First-principles data

Calculations on Al substituting for Zn (site 2 of 4) in Cd2Zn4STe5 (P1) (1 in 8) with WC (remark: doubtful: it includes the strain energy of another functional's geometry) yield a substitution energy of 1.0 eV. With r²SCAN+D3(BJ), we obtain for NbMo$_{3}$S$_{4}$Se$_{4}$ (Pmm2, #25) a N(E) within ~0.4 eV of E$_{F}$ of 0.317 states/eV per atom. With HSE, we obtain for Co$_{5}$Sn$_{7}$ (I4mm, #107) a N(E) within ~0.4 eV of E$_{F}$ of 0.333 states/eV per atom. With BEEF-vdW, we obtain for Y3BiTe2 (C2/m) a N(E) within ~0.4 eV of E$_{F}$ of 0.464 states/eV per atom. With r²SCAN, we obtain for a neutral Ag vacancy (site 1 of 2) in Y4AuAg3 (P4/mmm) (32-atom cell) a N(E) within ~0.4 eV of E$_{F}$ of 0.692 states/eV per atom. Calculations on VH$_{4}$O$_{2}$Cl$_{2}$ (C2/m, #12) with r²SCAN (remark: not the ground state) yield a maximum site-projected spin moment of 2.567 μ_B. With r²SCAN, we obtain for Ag$_{2}$HgSnS$_{2}$Se$_{2}$ (P1, #1) a volume per atom of 26 Å³/atom. Calculations on a film with its surfaces parallel to the (110) planes of CoPt$_{5}$ (≈8-Å-thick layer, film plane {100} in the underlying cubic frame, outermost Co exchanged for Ni) with GGA-PBEsol yield an average nearest-neighbor distance of 2.624 Å, a vertical distance between the top and bottom atoms of 5.744 Å and a nearest-neighbour distance from a substitution site to the rest of the slab of 2.506 Å. With r²SCAN+D3(BJ), we obtain for MoVTe$_{4}$ (Cm, #8) a volume per atom of 25 Å³/atom. With r²SCAN, we obtain for Pt$_{2}$NiSi$_{4}$(11$\bar{2}$0) (R$\bar{3}$m, #166) (slab thickness = 7.5 Å) a specific surface energy of 1.4 J/m². With r²SCAN, we obtain for Cd$_{3}$ZnS$_{2}$Te$_{2}$ (P3m1, #156) a hole effective mass m$_{h}$* harmonically averaged over directions of 0.319 m_e. With vdW-DF3-opt2, we obtain for the (10-10) surface of Ag3Cu (R-3m) (8.1 Å film) a vacuum work function of 4.7 eV. With r²SCAN, we obtain for neutral Ir on the Ru site (site 1 of 2) in Ru$_{2}$IrCuAl$_{4}$ (P4/mmm, #123) (32-atom supercell, referenced to the pure elements) an E$_{f}$ of -0.8 eV. With PET-MAD-S 1.6 (machine-learned potential), we obtain for Al2B2P3As (P3m1) a volume per atom of 16 Å³/atom. Calculations on Mo$_{2}$CoAl$_{9}$ (P1, #1) with r²SCAN+rVV10 yield a N(E) within ~0.4 eV of E$_{F}$ of 0.466 states/eV per atom. With r²SCAN+SOC, we obtain for the (001) surface of Ti3Rh2Pt2 (C2/m) (6.3 Å film) (remark: doubtful: it includes the strain energy of another functional's geometry) a specific surface energy of 2.1 J/m². Calculations on LaYCu$_{2}$O$_{4}$ (P$\bar{3}$m1, #164) with r²SCAN yield a lattice parameter along the a axis of 3.696 Å and a unit cell dimension c of 11.31 Å. Calculations on a neutral In vacancy (site 2 of 3) in CaAg6In6 (C2/m) (26-atom cell) with r²SCAN yield a mean outward relaxation of the nearest neighbours around the defect of -0.054 Å and a largest displacement of a host atom of 0.223 Å. Calculations on neutral Al on the Y site (next to 5 Al, 6 Y and 4 Zn) in Y$_{3}$Zn$_{2}$Al$_{3}$ (Cmcm, #63) (48-atom supercell, referenced to the pure elements) with GGA-PBEsol yield an E$_{f}$ of 1.1 eV. With HSE, we obtain for Li$_{4}$SO$_{3}$H$_{4}$ (Pm, #6) (remark: doubtful: the cell and its end members may not have kept one structure) a formation energy referenced to the Ama2 phases of LiOH and LiSH of 37.86 meV atom⁻¹. With HSE, we obtain for a neutral Ag vacancy in KAg$_{2}$SbSe$_{4}$ (I$\bar{4}$2m, #121) (32-atom supercell) (remark: doubtful: the result may have an error that comes from the set-up or the analysis) a computed maximum gap around the Fermi energy of 0.944 eV. With GGA-PBEsol, we obtain for the (100) surface of MgHgTe2 (Pmn21) (9.2 Å film) an EA of 4.0 eV. Calculations on neutral Cl on the Tc site in TcF$_{2}$Cl$_{2}$ (Cmmm, #65) (30-atom supercell) with r²SCAN+rVV10 yield a largest displacement of a host atom of 0.277 Å. With GGA-PBEsol, we obtain for TiRu$_{3}$Al$_{2}$ (P$\bar{3}$m1, #164) a volume per atom of 14 Å³/atom.